DFT results

compound, case, theory, remark, result
"(10-10) face of beta-Si₃N₄, initially pristine, after chlorine adsorption to a coverage of 4.5 atoms per nm²", 1.32 nm² supercell, r2SCAN+rVV10, "a rebuilt layer, which a real surface needn't reach", "mean Bader charge before modification of surface Si bonded to 1 Cl of the added atoms 3.12 e; mean net atomic charge (Bader) after modification, surface Si with 1 added Cl neighbors 3.17 e; average backbond length to N before the modification for surface Si bound to 1 of the added Cl (intact backbonds only) 1.666 angstrom; post-modification average Si–N back-bond distance (unbroken bonds) at surface Si sites with 1 added Cl 1.736 angstrom"
"α-cristobalite SiO₂(101) carrying 4.9 Q3 silanols per nm², with 4.9 OH per nm² exchanged for Cl", 1.63 nm² supercell, r2SCAN+rVV10, -, "mean Bader charge before modification of surface Si bonded to 1 Cl of the added atoms 3.35 e; mean net atomic charge (Bader) after modification, surface Si with 1 added Cl neighbors 3.30 e; average backbond length to O before the modification for surface Si bound to 1 of the added Cl (intact backbonds only) 1.618 angstrom; post-modification average Si–O back-bond distance (unbroken bonds) at surface Si sites with 1 added Cl 1.613 angstrom"
initially clean m-HfO₂(-111) with an adsorbed HCl density of 3.1 × 10¹⁴ cm⁻², 1.31 nm² supercell, r2SCAN+rVV10, "a rebuilt layer, which a real surface needn't reach", "mean Bader charge before modification of surface Hf bonded to 1 Cl of the added atoms 2.69 e; mean net atomic charge (Bader) after modification, surface Hf with 1 added Cl neighbors 2.70 e; average backbond length to O before the modification for surface Hf bound to 1 of the added Cl (intact backbonds only) 2.115 angstrom; post-modification average Hf–O back-bond distance (unbroken bonds) at surface Hf sites with 1 added Cl 2.129 angstrom"
"fluorinated α-Al₂O₃(0001) [15.3 bridging F nm⁻², 0.7 O nm⁻² → 2 F each]", 1.37 nm² supercell, r2SCAN+rVV10, "a rebuilt layer, which a real surface needn't reach", "mean Bader charge of lifted surface Al bonded to 1 F from the added atoms, before modification 2.62 e; average Bader charge after modification on lifted surface Al bonded to 1 added F 2.63 e; mean length of the intact back bonds to F before the modification (lifted surface Al bonded to 1 F of the added atoms) 1.757 Å; mean length of the intact back bonds to F after the modification (lifted surface Al bonded to 1 F of the added atoms) 1.709 Å"